crystal & space group & case & method & remark & result \\
\hline
substitutional Cl at the O site in amorphous InGaZnO₄ & - & - & DFT (r2SCAN) & a learned potential made the glass; not checked against measurements; some of its traps are shallow in r2SCAN, and may ionise in a larger cell & transition energy E(+1/-1), standard deviation over sites 0.40 eV \\
gaseous LaCl2I & - & name: dichloroiodolanthanum & CCSD(T)//ωB97X-D3(BJ) & not checked against measurements; probably a little low, as the bonds to iodine come out too short & electron affinity at the fixed neutral geometry 1.52 eV; anion vertical electron detachment energy (VEDE) 1.72 eV \\
loss of one O atom from adsorbed MoO₂Cl₂ to the Mo(321) surface, leaving MoOCl₂* and O*, at a hydrogen precoverage of 10.8 atoms per nm² & - & supercell area of 1.11 nm² & harmonic transition-state theory on r²SCAN+rVV10//rev-vdW-DF2 & the same calculation in rev-vdW-DF2 missed its lab check on clean surfaces' barriers; a pose with a barely broken bond is lower; an adsorbed state may be short-lived; it may split as it lands; the layer rearranges into a higher form than its reference, and a lower one may exist; may be too fast, as any rise to the separated fragments isn't counted & base-10 logarithm of the forward reaction rate constant in s⁻¹ at 200 °C 8.3; base-10 logarithm of the forward reaction rate constant in s⁻¹ at 300 °C 9.2; base-10 logarithm of the forward reaction rate constant in s⁻¹ at 400 °C 9.8 \\
gas-phase reaction Ga(iPr)3 + HF → Ga(iPr)2F + C3H8 & - & - & r²SCAN-D4//PBE0-D3(BJ) & not checked against measurements; the barrier from the reactants' complex may be much higher & enthalpy of activation at 298 K (one step, relative to separated reactants) -10.0 kJ mol⁻¹ \\
an isolated pair of neutral Mn and Zn atoms & - & lowest electronic state found, head-on collision, by centre-of-mass energy & scalar-relativistic ωB97M-V & not checked against measurements & internuclear separation at closest approach for E = 1000 eV 0.528 Å; internuclear separation at closest approach for E = 3000 eV 0.3741 Å \\
4H-SiC & P63mc & Al on Si's site next to interstitial H, 4H polytype, charge -1, spin 1/2, on the quasi-cubic site of Si, about Cs symmetry, nucleus: H with 3 Si at 1.94 to 2.02 Å and 3 C at 2.06 to 2.12 Å, part of the defect and with the most spin & r²SCAN on HSE06 geometries & this charge is never the stable one & ¹H Fermi contact coupling 1039 MHz; T(¹H) (A∥ = A_iso + 2T) 1.00 MHz; site spin magnetisation (Voronoi-cell integration) 0.466 electrons \\
(0001) facet of hexagonal La₂O₃ bearing 10.0 hydroxyl (OH) groups per square nanometer & - & inhibitor layer of (dimethylamino)trimethylsilane (bound by SiMe3(NMe2) + H* → SiC3H9* + C2H7N), surface cell area 1.20 nm² & optB88-vdW//r²SCAN+rVV10 & r2SCAN+rVV10 missed its lab check on layers' densities and losses; the slab has a lower form; this layer may not form & incremental reaction energy per molecule from 0 to 0.8 molecules per nm² -1.15 eV; incremental reaction energy per molecule from 0.8 to 1.7 molecules per nm² -1.20 eV; incremental reaction energy per molecule from 1.7 to 2.5 molecules per nm² -1.27 eV; incremental reaction energy per molecule from 2.5 to 3.3 molecules per nm² 0.02 eV \\
(2×2)-O_hcp/Ru(0001) at θ_O = 0.25 & - & surface O atom (bonded to Ru, and to B of the adsorbate; 0.9 Å above the adsorbate-free surface's top heavy atom) beside reacted BH3 (split into BH2 (on O and Ru) and H (on Ru)), θ = 0.99 nm⁻² & RPBE ΔSCF on r²SCAN+rVV10 geometries & its lab check passed, but had no case like this; other products may be lower & binding energy Eb of the oxygen 1s level with respect to the Fermi energy after calibration to one experimental line 529.44 eV \\